Task: estimate the DFT (r2SCAN) result for a Zn atom (neighbours O at 1.97, 1.98, 2.04 and 2.11 Å; H at 1.69 Å; nearest metal Zn at 2.93 Å; 1.69 Å from the defect) at interstitial H (charge 0; as H on metal; nearest metals Zn at 1.7 Å, In at 2.2 Å, Zn at 2.5 Å, Ga at 2.8 Å and In at 3.1 Å) in InGaZnO$_{4}$ (amorphous, low density, 5.24 g/cm³) (remark: a learned potential made the glass; the structure isn't a minimum in HSE06; this form is never the stable one in HSE06).
Answer: s-orbital spin population in the atom's PAW sphere -0.013 electrons, p-projected spin density integrated over the atomic PAW sphere -0.004 electrons and d spin density integrated over the atom's PAW sphere 0.096 electrons